Simulation summary

LiAl [No. 166], neutral Al monovacancy, Li-rich chemical potentials, 32 atoms per supercell, biaxial ε∥ = +2% in (111) / PBE (remark: doubtful: it includes the strain energy of another functional's geometry) / formation energy: 0.52 eV